Compound; Case; Functional; Remark; Result
gaseous PbI3; name: lead triiodide; ωB97M-V//ωB97X-D3(BJ); -; "positive-ion energy change on relaxing from the neutral's geometry (ion undergoes rearrangement) -1.11 eV; energy change of the anion on relaxation from the neutral geometry -0.61 eV"
Si–H bond-breaking reaction of the model silicon cluster Si(SiH3)3-H with water in the aqueous phase; pure water, 3 explicit water molecules added, via the associative pathway; r2SCAN-D4/SMD//B3LYP-D4; this method missed its lab check; "ΔG‡ at 25 °C (maximum rise in G from the reactants or any prior minimum) 123.5 kJ/mol; log10 of the pseudo-first-order Eyring rate constant per bond in s⁻¹ at 25 °C in pure water -8.8"
gas-phase dissociative electron attachment e⁻ + AlHMe2 → AlHMe⁻ + CH3; -; PBE0-D3(BJ)//ωB97X-D3(BJ); not checked against measurements; thermodynamic threshold (T = 0 K) 2.55 eV
Ti/GaN(10-10) (single adatom, bare surface); -; r2SCAN+rVV10; -; "shortest interatomic distance to N at the top of the lowest hopping barrier 1.83 Å; adatom z coordinate at the saddle point of the easiest hop, with the clean surface's topmost atom at z = 0 1.79 Å; Bader charge in the transition state (TS) of the easiest hop 0.94 e; magnitude of the adatom's Hirshfeld magnetic moment (spin only) at the easiest hop's transition state 1.90 μ_B"